DFT results

formula	symmetry	functional	remark	result
tetragonal NbTe4(111) on a hexagonal MoS2(0001) substrate	-	r2SCAN+rVV10	this method failed a lab check: work of separation	work per unit area to separate the interface into two free surfaces 0.230 J/m²
cubic Al(100) on a tetragonal BaO2(001) substrate	-	r2SCAN+rVV10	-	shortest film–substrate distance 1.70 Å; dipole-induced potential shift at the interface 0.486 eV
bilayer with LaOBr on top of PdSe2	-	HSE06 with r2SCAN's spin-orbit shift	-	calculated bandgap of the bottom layer 2.25 eV; calculated bandgap of the top layer 5.54 eV
cubic Na(111) on an orthorhombic CaTi2O4(010) substrate, coincidence cell 4	-	r2SCAN+rVV10	-	work per unit area to separate the interface into two free surfaces 1.01 J/m²; shortest film–substrate distance 2.29 Å; interfacial contact potential -1.35 eV
orthorhombic CsCuO(100) with a tetragonal ZnP2(001) overlayer	-	r2SCAN+rVV10 with HSE06 band edges	-	VBO (film relative to the substrate) -0.559 eV; CBO (film relative to the substrate) -0.621 eV
CoSi on top of CdTe(001)	-	r2SCAN meta-GGA	-	areal energy density of the interface 1.82 J/m²
cubic Pd(111) on a cubic HfW2(111) substrate	-	r2SCAN+rVV10	-	work per unit area to separate the interface into two free surfaces 5.56 J/m²; shortest film–substrate distance 2.66 Å; interfacial contact potential 0.279 eV
Pnma TiSi(110) on Fm-3m GeTe(110)	-	r2SCAN+rVV10 with HSE06 band edges	this method failed a lab check: a barrier's change between two metals on one substrate	electron Schottky barrier 0.265 eV; hole Schottky barrier 0.0169 eV
hexagonal Ti2GaC(0001)/rhombohedral LiRhO2(0001) interface	-	r2SCAN+rVV10 with HSE06 band edges	this method failed a lab check: a barrier's change between two metals on one substrate	electron Schottky barrier 2.21 eV; hole Schottky barrier 1.17 eV
cubic LaPd3(110) on a cubic ScPt(110) substrate	-	r2SCAN+rVV10	-	work per unit area to separate the interface into two free surfaces 3.23 J/m²; shortest film–substrate distance 2.50 Å; interfacial contact potential 0.637 eV
monoclinic HgCdO2(010) on a hexagonal MoTe2(0001) substrate	-	r2SCAN+rVV10	-	work per unit area to separate the interface into two free surfaces 0.438 J/m²; shortest film–substrate distance 3.14 Å; dipole-induced potential shift at the interface 0.219 eV
AgCuAl2Te4	I-4	DD-r2SCANH with spin-orbit coupling	-	minimum direct energy gap less the fundamental gap with the dielectric-dependent hybrid DD-r²SCANH 0.00 eV
Sr(001) on Ta2C(01−11) (anti-CdI2 structure)	-	r2SCAN+rVV10	-	reversible work per unit area to separate the interface into two free surfaces 1.58 J/m²; work of adhesion (lesser of the work of separation and twice the metal surface energy) 0.837 J/m²; Young contact angle θY 0 °; metal–substrate distance 2.67 Å
Ba0.5Ca0.5Hf0.25Sn0.75O3/La0.5Y0.5ScO3 on Ba0.5Pb0.5TiO3(001)	-	a dielectric-dependent hybrid+SOC	this method failed a lab check: barrier for electrons	CBO (second layer relative to the first layer) 1.86 eV
Ni2Si on ZnTe(001)	-	r2SCAN meta-GGA	-	areal energy density of the interface 1.62 J/m²
ζ-Fe2N-type Mo2C(111)–Ca(111) interface	-	r2SCAN+rVV10	-	reversible work per unit area to separate the interface into two free surfaces 2.33 J/m²; work of adhesion (lesser of the work of separation and twice the metal surface energy) 1.12 J/m²; Young contact angle θY 0 °; metal–substrate distance 1.64 Å
cubic Al(111) on a tetragonal Co2B(101) substrate	-	r2SCAN+rVV10	-	work per unit area to separate the interface into two free surfaces 4.07 J/m²; shortest film–substrate distance 2.18 Å; interfacial contact potential -0.383 eV
R-3m BaGeF6(01-12) on Fd-3m Ge(110)	-	r2SCAN+rVV10 with HSE06 band edges	-	VBO (film relative to the substrate) -6.45 eV; CBO (film relative to the substrate) 1.43 eV
tetragonal ZnSiAs2(110) with a tetragonal InGaP2(100) [zincblende (110)] overlayer	-	r2SCAN+rVV10 with HSE06 band edges	-	VBO (film relative to the substrate) -0.231 eV; CBO (film relative to the substrate) -0.144 eV
Pm-3m ZrIr3(110) on C2/m Hf2Te(001)	-	r2SCAN+rVV10	-	work per unit area to separate the interface into two free surfaces 3.33 J/m²; shortest film–substrate distance 2.54 Å; interfacial contact potential 1.28 eV
hexagonal Sr(0001) on a tetragonal Cs2HgO2(101) substrate, coincidence cell 3	-	r2SCAN+rVV10	-	shortest film–substrate distance 2.32 Å; dipole-induced potential shift at the interface 1.95 eV
I4/mcm Ta2Ni(110) on Fd-3m LiGa(111)	-	r2SCAN+rVV10	-	work per unit area to separate the interface into two free surfaces 3.22 J/m²; shortest film–substrate distance 2.63 Å; interfacial contact potential 0.812 eV
cubic La(111) on a cubic AcH2(111) substrate	-	r2SCAN+rVV10	-	work per unit area to separate the interface into two free surfaces 1.35 J/m²; shortest film–substrate distance 2.50 Å; interfacial contact potential 1.03 eV
trigonal La2O2S(01-11) with a trigonal BaMg2Sb2(10-11) overlayer	-	r2SCAN+rVV10 with HSE06 band edges	-	VBO (film relative to the substrate) 2.03 eV; CBO (film relative to the substrate) -0.890 eV